compound & symmetry & theory & result \\
\hline
Cs$_2$BiClF$_4$ & P4/mmm & r2SCAN meta-GGA & density 5.37 g/cm³; energy above competing phases 28 meV/atom; cohesive energy 3.67 eV/atom \\
potassium silver fluoride KAgF$_2$ & I4$_1$/amd & DD-r²SCANH with spin-orbit coupling & excess of the least direct gap over the band gap by DD-r2SCANH 0.52 eV \\